First-principles data

* hexagonal WC (P6̄m2), +0.5% biaxial strain in the (0001) plane: GGA-PBE a-axis lattice constant 2.939 Å, cell length c 2.845 Å; vs measured: unstrained WC (WC type, P-6m2): a = 2.9, c = 2.828 Å
* Zr6CN5 (P-3m1), S substituting for N (site 2 of 3), 20% S: r²SCAN a-axis lattice constant 3.300 Å, cell length c 16.78 Å, average bond length at the dopant site (6 nearest neighbors) 2.672 Å, relative change in volume per atom 7.698 %
* In₅Th₃ (Cmcm), Cd_In (site 2 of 3), site fraction 1/20: r²SCAN a-axis lattice constant 10.32 Å, b-axis length 8.279 Å, cell length c 10.39 Å, average bond length at the dopant site (10 nearest neighbors) 3.264 Å, relative change in volume per atom -0.131 %
* cubic BAs: GGA-PBEsol a-axis lattice constant 4.778 Å, crystal density 5.222 g/cm^3, average nearest-neighbor distance ⟨d_NN⟩ 2.069 Å, shortest nearest-neighbor distance 2.069 Å; vs measured: a = 4.777 Å (cubic, 298 K), density 5.22 g/cm³
* ordered PtS₀.₅SeTe₀.₅ (Pm), Bi_Te, site fraction 1/4: PBE+D3(BJ) a-axis lattice constant 4.973 Å, b-axis length 3.794 Å, cell length c 6.568 Å, average bond length at the dopant site (3 nearest neighbors) 2.743 Å, relative change in volume per atom 1.128 %
* TlSbO2 (P4mm), Zn substituting for Tl, under -2.25% of biaxial strain in the (001) plane (on the ordered crystal's own axes), 25% Zn: rev-vdW-DF2 a-axis lattice constant 3.715 Å, cell length c 5.239 Å, average bond length at the dopant site (4 nearest neighbors) 2.080 Å, relative change in volume per atom -2.910 %
* ordered HgS₀.₅Se₀.₅ (P3m1): r²SCAN a-axis lattice constant 4.284 Å, cell length c 7.029 Å
* PtAs (P6₃/mmc), Ge_As, 6.25% Ge doping: r²SCAN a-axis lattice constant 3.874 Å, cell length c 5.466 Å, average bond length at the dopant site (6 nearest neighbors) 2.581 Å, relative change in volume per atom -0.204 %